When Al1 Ge5 P3 Zn1 (space group Imm2) is calculated with r2SCAN, the theoretical density is 4.28 g/cc, the energy above the convex hull of competing phases is 57 meV atom⁻¹ and the cohesive energy per atom is 3.67 eV/atom.
When FeIr8 (space group I4/mmm) is calculated with r2SCAN, the bulk modulus B0 is 343 GPa.
When the B4 Nb1 Y1(10-14) surface (space group P6/mmm) is calculated with r2SCAN, the work function Φ is 3.6 eV.
We ran r2SCAN+rVV10 on InGeAsS (space group P3m1) and found that its theoretical density is 4.84 g/cc and its cohesive energy per atom is 3.56 eV/atom.
When Ag8 Br1 Cl1 (space group P4/nmm) is calculated with rev-vdW-DF2, the ΔHf is -0.1 eV/atom.
When Ge1 Sb1 Ta1 (space group P4/nmm) is calculated with PBEsol, the theoretical density is 11.11 g/cc, the energy above the convex hull of competing phases is -3 meV atom⁻¹ and the N(EF) is 0.30 per eV per atom.
When SrV2O6 (space group C2/m) is calculated with r2SCAN, the ΔHf is -2.8 eV/atom.
When the Al1 As1 Ge2 Si2(10-13) surface (space group P3m1) is calculated with r2SCAN, the surface energy per unit area is 1.3 J m⁻².
We ran r2SCANh on O7 Ti3 Zn1 (space group R3) and found that its calculated minimum vertical gap between the valence and conduction bands is 4.30 eV, its theoretical density is 4.38 g/cc and its energy above the convex hull of competing phases is 12 meV atom⁻¹.
When Ir2 Sn3 (space group P-3m1) is calculated with r2SCAN, the bulk modulus B0 is 147 GPa.
We ran r2SCAN on Sr2CaNb4O8Te (space group P21/m) and found that its ΔHf is -2.8 eV/atom.
When Cl1 H1 P2 Pt2 S2 (space group Pc) is calculated with r2SCAN, the atomic volume is 20 Å^3/atom.
When Hf3Al3C5 (space group R3m) is calculated with r2SCAN, the shear modulus μ is 165 GPa and the modulus of elasticity is 392 GPa.
We ran r2SCAN+rVV10 on Hf1 S3 (space group P21/m) and found that its bulk modulus B0 is 45 GPa.
We ran r2SCAN+rVV10 on Bi1 Sb1 (space group Fm-3m) and found that its ΔHf is 0.0 eV/atom.
We ran isotropic Eliashberg theory in r2SCAN on B10 Ta4 Tm1 (space group Cmmm) and found that its isotropic Eliashberg Tc is 2.6 K.